First-principles data

According to GGA-PBEsol, cubic NiNa2F6 in Fm-3m has a formation enthalpy of -2.23 eV/atom.

At the PBE+D3(BJ) level, VWSSe3 in P3m1 (+1% biaxial strain in the (0001) plane) shows a volume per atom of 19.2 Å^3/atom.

At the PBE+D3(BJ) level, monoclinic ZnHg2S3 in C2 shows a formation enthalpy of -0.38 eV/atom.

According to GGA-PBE, monoclinic Sb2AsPO8 in C2 (remark: doubtful) has a hole conductivity effective mass (directional harmonic mean) of 1.742 m_e.

At the DFT-LDA level, trigonal B2NSb in P3m1 (on the lattice of B2NAs) shows a DOS at the Fermi level of 0.248 states/eV per atom.

At the MACE-MPA-0 (machine-learned potential) level, tetragonal ordered Hf0.5Zr0.5GeO4 in I-4m2 shows a volume per atom of 12.0 Å^3/atom.

According to HSE, trigonal Ga6PAs5 in P3m1 (on the lattice of Al6PAs5) has a calculated band gap E_g of 1.49 eV.

At the PET-OMat-S (machine-learned potential) level, orthorhombic AlCuTa2 in Pmmm shows a K_0 of 163 GPa.

At the GGA-PBE level, Cu2GaAlO4 in C2/m shows a volume per atom of 10.8 Å^3/atom.

At the r²SCAN level, cubic Ga7Pt3 in Im-3m shows a volume per atom of 17.0 Å^3/atom.

At the PET-OMat-S (machine-learned potential) level, monoclinic Sn2Ni3Sb2 in C2/m (-1% biaxial strain in the (001) plane) shows a volume per atom of 18.3 Å^3/atom.

According to GGA-PBE, rhombohedral SnBi2CaO6 in R-3 has a G_VRH of 43.71 GPa, a Young's modulus (Voigt–Reuss–Hill average) of 108.6 GPa, an elastic stiffness coefficient c11 of 143.4 GPa, an elastic stiffness coefficient c12 of 58.93 GPa and an elastic stiffness coefficient c13 of 27.47 GPa.

According to GGA-PBEsol, trigonal ordered Sn0.8125Si0.1875 in P3m1 has a volume per atom of 31.8 Å^3/atom.

According to SevenNet-0 (machine-learned potential), Sr3Hf2TaO9 in P-3m1 has a K_0 of 159 GPa.

According to SevenNet-l3i5 (machine-learned potential), hexagonal Sc2Eu2CAs2 in P-6m2 has a lowest ω_opt(Γ) (< 0 if imaginary) of 45.62 cm⁻¹.

According to GGA-PBEsol, a sheet of ScSbS3 has a mean nearest-neighbour distance of 2.584 Å, a distance between the outermost atomic planes of 6.126 Å, a lattice constant a of 3.780 Å and a ⟨d_NN⟩ (Sc site, 6-fold coordination) of 2.601 Å.

According to PET-OMat-S (machine-learned potential), monoclinic Sn2CuZnO6 in Cm has a volume per atom of 13.7 Å^3/atom.

According to GGA-PBEsol, cubic ordered BaZr0.5Hf0.5O3 in Fm-3m has a G_VRH of 104.0 GPa, a Young's modulus (Voigt–Reuss–Hill average) of 258.6 GPa, an elastic stiffness coefficient c11 of 334.9 GPa, an elastic stiffness coefficient c12 of 84.66 GPa and an elastic stiffness coefficient c44 of 91.84 GPa.

At the GGA-PBEsol level, rhombohedral Pd9LaMg2 in R-3m shows a mass density of 9.207 g cm⁻³, a mean nearest-neighbour distance of 2.717 Å, a lattice constant a of 5.240 Å, a unit-cell parameter c of 26.06 Å and an average distance from the Pd site to its first coordination shell of 2.653 Å.

At the GLLB-SC level, InGa5Al2N8 in I-4m2 shows a calculated band gap E_g of 3.02 eV.

At the r2SCAN+rVV10 level, cubic perovskite CaCsCl3 (+3% biaxial strain in the (110) plane) shows a volume per atom of 32.1 Å^3/atom.

At the r²SCAN level, hexagonal Co4C2AsCl in P-6m2 (at 4 GPa) shows a volume change of -1.986 %.

At the PET-OMat-S (machine-learned potential) level, rhombohedral MoTi3ZrN5 in R3m (-2.4% biaxial strain in the (0001) plane, other dimensions held) shows a strain energy of 23.04 meV/atom and an average of the two in-plane principal stresses (tension taken as positive) of -15.96 GPa.

At the PET-OMAD-S (machine-learned potential) level, tetragonal ZnAuH2 in P4/mmm (remark: doubtful: it relaxed to a cell whose proportions differ from the given one's by over 8%) shows a G_VRH of 20.69 GPa, a Young's modulus (Voigt–Reuss–Hill average) of 55.23 GPa, an elastic stiffness coefficient c11 of 138.2 GPa, an elastic stiffness coefficient c12 of 52.49 GPa, an elastic stiffness coefficient c13 of 34.78 GPa and an elastic stiffness coefficient c33 of 51.57 GPa.